First-principles data

AlCu₃Ni₄ (space group Pmm2, No. 25), v_{Cu}⁰ center (site 3 of 3), supercell of 32 atoms | DFT-r2SCAN | average outward relaxation of the first-neighbor shell around the defect -0.022 Å | largest host-atom relaxation distance 0.040 Å
BBe₂F₂H₄NO₃ (space group R3, No. 146), B_{Be}⁰ center (site 1 of 2), supercell of 52 atoms | r²SCAN+D3(BJ) | average outward relaxation of the first-neighbor shell around the defect -0.136 Å | largest host-atom relaxation distance 0.256 Å
Hf₃N₄Ti (space group Cmmm, No. 65), v_{N}⁰ center (next to 4 Hf and 2 Ti), supercell of 32 atoms | DFT-r2SCAN | average outward relaxation of the first-neighbor shell around the defect 0.044 Å | largest host-atom relaxation distance 0.090 Å
Ga₃PtZr₂ (space group P6₃/mmc, No. 194), Zr_{Pt}⁰ center, supercell of 36 atoms | DFT-r2SCAN | average outward relaxation of the first-neighbor shell around the defect 0.095 Å | largest host-atom relaxation distance 0.095 Å
RbKPb2As2 (space group P3m1), neutral K vacancy, 24-atom cell | DFT-r2SCAN | average outward relaxation of the first-neighbor shell around the defect -0.003 Å | largest host-atom relaxation distance 0.052 Å
HfO₈Sn₂Zr (space group Pm, No. 6), Zr_{Sn}⁰ center (site 1 of 2), supercell of 24 atoms | DFT-r2SCAN | average outward relaxation of the first-neighbor shell around the defect 0.017 Å | largest host-atom relaxation distance 0.104 Å
Cd7ZnSe5Te3 (space group P3m1), neutral Cd vacancy (site 6 of 7), 48-atom cell | DFT-r2SCAN | average outward relaxation of the first-neighbor shell around the defect -0.334 Å | largest host-atom relaxation distance 0.360 Å
HfZr3SeTe7 (space group Pm), neutral Te vacancy (site 5 of 7), 24-atom cell | r²SCAN+D3(BJ) | average outward relaxation of the first-neighbor shell around the defect 0.050 Å | largest host-atom relaxation distance 0.054 Å